Simulation summary

SrScAs in P4/nmm, (100) surface, 14.9 Å film by MS-B86bl => density of states within about 0.2 eV of the Fermi energy 0.800 states/eV per atom
cubic Sc$_{6}$In$_{2}$N(111) in Fm-3m, #225, thickness t = 5.1 Å by HSE06 hybrid DFT => density of states within about 0.2 eV of the Fermi energy 1.133 states/eV per atom
tetragonal Mg$_{3}$Y$_{2}$Sc(110) in P4/mmm, #123, thickness t = 5.2 Å by DFT (PBEsol) => density of states within about 0.2 eV of the Fermi energy 1.366 states/eV per atom
heazlewoodite-type nickel subselenide by v2-sregTM => density of states within about 0.2 eV of the Fermi energy 0.432 states/eV per atom
LaCuCoP2 in I-4m2, (100) surface, 3.9 Å film by rMS-RPBEl => density of states within about 0.2 eV of the Fermi energy 0.420 states/eV per atom
rhombohedral Ca$_{4}$Pt$_{3}$ in R-3m, #166 by WC => density of states within about 0.2 eV of the Fermi energy 0.354 states/eV per atom
monoclinic pentamagnesium digallide (Mg$_{5}$Ga$_{2}$) in C2/c, #15, (001) facet, thickness t = 11.3 Å by DFT-LDA => density of states within about 0.2 eV of the Fermi energy 0.402 states/eV per atom
monoclinic AgSbSe$_{3}$(100) in C2/m, #12, thickness t = 20.4 Å by r2SCAN meta-GGA => density of states within about 0.2 eV of the Fermi energy 0.516 states/eV per atom
Ba3Au2Ge4, (001) film, about 9 Å thick (on the ordered crystal's own axes) by r2SCAN meta-GGA => density of states within about 0.2 eV of the Fermi energy 0.639 states/eV per atom
rhombohedral Mg$_{8}$ScPt$_{6}$(10-11) in R-3, #148, thickness t = 12.3 Å by optB88-vdW => density of states within about 0.2 eV of the Fermi energy 0.403 states/eV per atom
cubic LaN$_{2}$(110) in Fm-3m, #225, thickness t = 8.1 Å by r2SCAN meta-GGA => density of states within about 0.2 eV of the Fermi energy 0.640 states/eV per atom
hexagonal Ti$_{4}$AlSiC$_{2}$(11-20) in P-6m2, #187, thickness t = 7.6 Å by HSE12 => density of states within about 0.2 eV of the Fermi energy 0.306 states/eV per atom
tetragonal CaPt$_{3}$Si(100) in I4mm, #107, thickness t = 4.0 Å by r²SCAN+SOC (remark: doubtful) => density of states within about 0.2 eV of the Fermi energy 0.217 states/eV per atom
MnIr$_{2}$Al$_{4}$, (0001)-oriented film, approximately 13 Å thick, indexed in the ordered unit cell, with In on the outermost Al sites by HSE06 hybrid DFT => density of states within about 0.2 eV of the Fermi energy 0.321 states/eV per atom, spin polarisation of the electronic states near the Fermi level -41.98 %, largest single-site spin moment (m$_{max}$) 3.938 Bohr magnetons
BaCa3Pd in P63/mmc, (10-10) surface, 7.0 Å film by vdW-DF2 (remark: doubtful) => density of states within about 0.2 eV of the Fermi energy 0.819 states/eV per atom
cubic MgYPdAg(110) in F-43m, #216, thickness t = 7.2 Å by r2SCAN meta-GGA (remark: doubtful) => density of states within about 0.2 eV of the Fermi energy 0.622 states/eV per atom
orthorhombic Sr$_{2}$Cu$_{3}$O$_{5}$ in Cmmm, #65 by BLYP => density of states within about 0.2 eV of the Fermi energy 0.315 states/eV per atom
trigonal Ba$_{2}$TiMnSe$_{6}$(10-10) in P-3m1, #164, thickness t = 18.0 Å by DFT-LDA (remark: not the ground state) => density of states within about 0.2 eV of the Fermi energy 0.334 states/eV per atom, spin polarisation of the electronic states near the Fermi level -3.05 %, largest single-site spin moment (m$_{max}$) 2.716 Bohr magnetons
trigonal TiNbMo in P3m1, #156 by HSE03+SOC => density of states within about 0.2 eV of the Fermi energy 0.910 states/eV per atom, average v$_{F}$ 3.979 10⁵ m/s
Mo3Cr in P4/mmm, (110) surface, 8.7 Å film by vdW-DF3-opt2 => density of states within about 0.2 eV of the Fermi energy 0.998 states/eV per atom
KCoCl$_{3}$, (10-10)-oriented film, ~12 Å thick, indexed on the ordered crystal's axes by SOGGA => density of states within about 0.2 eV of the Fermi energy 0.845 states/eV per atom, spin polarisation of the electronic states near the Fermi level -94.94 %, largest single-site spin moment (m$_{max}$) 2.430 Bohr magnetons
tetragonal Pd$_{4}$In$_{3}$Al(110) in P4/mmm, #123, thickness t = 6.6 Å by HSE12 => density of states within about 0.2 eV of the Fermi energy 0.411 states/eV per atom
rhombohedral ScCrAs$_{2}$ in R-3m, #166 by DFT-LDA => density of states within about 0.2 eV of the Fermi energy 0.228 states/eV per atom, average v$_{F}$ 5.715 10⁵ m/s, spin polarisation of the electronic states near the Fermi level -1.90 %, largest single-site spin moment (m$_{max}$) 2.668 Bohr magnetons
Co2NiAgAl4 in Cmmm, (100) surface, 15.1 Å film by DFT (PBEsol) => density of states within about 0.2 eV of the Fermi energy 0.509 states/eV per atom
tetragonal HfTi$_{4}$N$_{4}$ in I4/m, #87 by HSE06 hybrid DFT => density of states within about 0.2 eV of the Fermi energy 0.379 states/eV per atom
rhombohedral FePt$_{2}$Au(11-20) in R-3m, #166, thickness t = 6.9 Å by HSE06 hybrid DFT => density of states within about 0.2 eV of the Fermi energy 0.315 states/eV per atom, spin polarisation of the electronic states near the Fermi level 3.38 %, largest single-site spin moment (m$_{max}$) 3.479 Bohr magnetons
tetragonal KMnSb(100) in P4/nmm, #129, thickness t = 4.5 Å by r2SCAN meta-GGA (remark: not the ground state) => density of states within about 0.2 eV of the Fermi energy 0.583 states/eV per atom, spin polarisation of the electronic states near the Fermi level -14.03 %, largest single-site spin moment (m$_{max}$) 3.956 Bohr magnetons
hexagonal Au$_{5}$Ag(10-10) in P-62m, #189, thickness t = 8.6 Å by r2SCAN meta-GGA => density of states within about 0.2 eV of the Fermi energy 0.256 states/eV per atom
trigonal Ba$_{2}$YS$_{3}$(11-20) in P-3m1, #164, thickness t = 12.5 Å by DFT-LDA => density of states within about 0.2 eV of the Fermi energy 0.403 states/eV per atom
Ti3Cu2Al4 in C2/m, (010) surface, 8.5 Å film by r2SCAN meta-GGA => density of states within about 0.2 eV of the Fermi energy 0.715 states/eV per atom
monoclinic Pd$_{2}$Au$_{8}$Al(100) in C2/m, #12, thickness t = 20.7 Å by DFT (PBEsol) => density of states within about 0.2 eV of the Fermi energy 0.381 states/eV per atom
tetragonal CoPtNi$_{2}$(100) in I-4m2, #119, thickness t = 9.0 Å by rev-vdW-DF2 => density of states within about 0.2 eV of the Fermi energy 1.462 states/eV per atom, spin polarisation of the electronic states near the Fermi level -68.23 %, largest single-site spin moment (m$_{max}$) 1.979 Bohr magnetons